formula, symmetry, system, functional, remark, result, measured
normal spinel manganese gallate, -, -, r2SCAN+U, -, magnetic moment 0.00 μB/atom, -
Zr2ZnN, P63/mmc, -, DFT-r2SCAN, -, cell volume per atom 16.3 Å^3/atom, -
AgCd2GaS4, Pmn21, -, the Bethe-Salpeter equation for an X-ray absorption spectrum (on r2SCAN's bands), at one of S's 3 sites, S K-edge XANES first-peak cross section (BSE) 0.27 Mb, -
double perovskite Ba₂NiMoO₆, -, -, Boltzmann equation in the hybrid HSE06, without scattering by spins, "lattice thermal conductivity anisotropy ratio κ_max/κ_min at 300 K (BTE, HSE06) 1.00; phonon thermal conductivity κph in the direction where it is lowest, from the Boltzmann equation with HSE06 at 300 K 5.81 W m-1 K-1; Tr(κph)/3 at 300 K at the HSE06 level 5.81 W m-1 K-1", -
NaCdCl3, Pnma, -, "an optimally tuned hybrid (PBE-based, with a spin-orbit correction)", -, calculated smallest vertical gap minus fundamental gap at the optimally tuned hybrid level 0.00 eV, -
LiAgCl₄, C2/c, -, rev-vdW-DF2, -, formation energy from the elements -0.94 eV/atom, -
LaZn9Al2, I41/amd, -, DFT (LDA), -, formation energy from the elements -0.22 eV/atom, -
CoRu₃, Cmmm, (0 2 1)-oriented surface, DFT-r2SCAN, -, surface energy σ 2.41 J m-2, -
Ge₄SiSe₆, Cc, -, r2SCAN+rVV10, -, bulk modulus K 19 GPa, -
IrPtB, Fdd2, -, DFT-r2SCAN, -, magnetic moment 0.00 μB/atom, -
La3Fe, Pnma, -, DFT-r2SCAN, -, formation energy from the elements 0.15 eV/atom, -
A15 V₃Ir, -, (2 2 1)-oriented surface, DFT-r2SCAN, -, surface energy σ 3.48 J m-2, -
ScAlCO, R3̄m, "temperature: 600, bands: hse06, carriers: electrons, doping: 19", strained cells' stresses (r2SCAN), -, input longitudinal modulus for the AMSET calculation 358 GPa, -
La3Mg7Sn4, C2/m, (112) surface, DFT-r2SCAN, -, vacuum work function 3.63 eV, -
Li₄SrP₂, R3̄m, -, DFT-HSE06, -, "a-axis lattice thermal conductivity at 300 K (BTE, HSE06) 4.34 W m-1 K-1; κph,b (300 K, HSE06 BTE) 4.34 W m-1 K-1; κL along c at 300 K (HSE06, phonon BTE) 2.96 W m-1 K-1; mean free path above which phonons carry half of the heat at 300 K (Boltzmann transport, HSE06) 23.6 nm; average lattice thermal conductivity without isotope scattering at 300 K from the Boltzmann transport equation using HSE06 3.94 W m-1 K-1; 4-phonon scattering normalised by total scattering for heat-transporting modes at 300 K (phonon Boltzmann equation, HSE06 hybrid DFT) 6.5 %", -
K₂ZnSnTe₄, I4̄2m, -, Boltzmann equation in r2SCAN, -, "r2SCAN BTE coherent share of κ_lat at 300 K 5.84 %; anisotropy factor κ_lat(max)/κ_lat(min) at T = 300 K from the BTE with the r2SCAN meta-GGA 3.03; minimum principal component of κph(300 K) from the BTE at the r²SCAN level 0.72 W m-1 K-1; average frequency-normalised phonon linewidth at 300 K (Boltzmann transport, r2SCAN) 2.82 %; orientationally averaged κ_lat at 300 K from r2SCAN 1.21 W m-1 K-1", -
MnRuAs, P6̄2m, "gap: HSE06, wavelength: 193, period: 100, width: 30, height: 150", "Meep, on r2SCAN", -, wire-grid extinction ratio (ER) at λ = 193 nm 24.1 dB; transmittance of the wire-grid polariser at a wavelength of 193 nm 28 %, -
Zr₂CoCuSn₂, I4̄2d, -, DFT-r2SCAN, -, elastic shear modulus 75 GPa; Young modulus 189 GPa, -
Ba₂La₂ZnW₂O₁₂, R3̄, -, "a learned potential, Reuss's bound at 300 K, on a structure that the potential relaxed and DFT didn't", -, "KR (300 K, MLIP) 112.3 GPa", -
PZT 60/40 (Pb₅Zr₃Ti₂O₁₅), Cm, -, r2SCANh, -, calculated direct gap Eg^dir 3.84 eV; calculated band gap including spin-orbit coupling 3.62 eV; theoretical density 7.95 g/cm3; formation energy with respect to competing phases 36 meV atom⁻¹, -
defect chalcopyrite CdIn2Se4, I-4, -, "full matrix elements in PBEsol, on HSE06's bands", -, hole mobility μh (full matrix elements) 52 cm² V⁻¹ s⁻¹, -
Ce₄As₃, I4̄3d, -, DFT-r2SCAN, -, theoretical density 6.89 g/cm3; formation energy with respect to competing phases 23 meV atom⁻¹; atomization energy per atom 4.98 eV/atom; D(EF) 0.43 per eV per atom, "density = 7.028 g/cm³ (anti-Th3P4 type, X-ray diffraction)"
wurtzite magnesium telluride, -, (213̄0)-oriented surface, DFT-r2SCAN, -, surface energy σ 0.36 J m-2, -
dinickel silicide (Ni₂Si), P6̄2m, "(0001)-oriented surface, nonmagnetic calculation", DFT-r2SCAN, -, surface energy σ 2.07 J m-2, -